Crystal; Space group; Theory; Mean net atomic charge of Y from Bader analysis [e]; Mean net atomic charge of Mg from Bader analysis [e]; Mean net atomic charge of Pd from Bader analysis [e]; Mean net atomic charge of Ga from Bader analysis [e]
YMgPd₄Ga₂; R3̄m; r²SCAN; 1.78; 1.61; -0.98; 0.26